HSE06 hybrid DFT run on C6H6CdN4O4 (P-1) finished: calculated bandgap in the monolayer limit = 3.41 eV
r²SCAN+rVV10 run on orthorhombic SnTe3 (Cmcm) finished: calculated bandgap in the monolayer limit = 0.00 eV
r²SCAN+rVV10 run on Zn2P2S6 (C2/m) finished: calculated bandgap in the monolayer limit = 2.72 eV, calculated minimum direct band gap of the monolayer = 2.94 eV
r²SCAN+rVV10 run on tetragonal LaBiOTe2 (P4/nmm) finished: calculated bandgap in the monolayer limit = 0.80 eV, calculated minimum direct band gap of the monolayer = 0.88 eV, calculated single-layer band gap including spin-orbit interaction = 0.31 eV
r²SCAN+rVV10 run on trigonal platinum(IV) oxide (P-3m1) finished: calculated bandgap in the monolayer limit = 2.13 eV, calculated minimum direct band gap of the monolayer = 2.61 eV, calculated single-layer band gap including spin-orbit interaction = 2.14 eV
HSE06 hybrid DFT run on YFeF6 (C2/m) finished: calculated bandgap in the monolayer limit = 5.34 eV
HSE06 hybrid DFT run on orthorhombic tin(II) sulfide (Cmcm) finished: calculated bandgap in the monolayer limit = 2.08 eV
HSE06 hybrid DFT run on monoclinic ordered AuSe0.5S0.5 (Cm) finished: calculated bandgap in the monolayer limit = 2.05 eV
HSE06 hybrid DFT run on MgCd2Cl6 (C2/m) finished: calculated bandgap in the monolayer limit = 5.64 eV
HSE06 hybrid DFT run on monoclinic RhVSe4 (Cm) finished: calculated bandgap in the monolayer limit = 0.81 eV
HSE06 hybrid DFT run on trigonal NiGa2Se4 (P-3m1) finished: calculated bandgap in the monolayer limit = 1.77 eV
HSE06 hybrid DFT run on InSbTe3 (R3m) finished: calculated bandgap in the monolayer limit = 0.66 eV
r²SCAN+rVV10 run on Gd2GeCl2 (P-3m1) finished: calculated bandgap in the monolayer limit = 0.39 eV
HSE06 hybrid DFT run on LiScGeS3 (P21/m) finished: calculated bandgap in the monolayer limit = 2.33 eV
r²SCAN+rVV10 run on trigonal Pt2IrTe6 (P-31m) finished: calculated bandgap in the monolayer limit = 0.00 eV
HSE06 hybrid DFT run on orthorhombic InGaSn2S5 (Cmc2_1) finished: calculated bandgap in the monolayer limit = 2.34 eV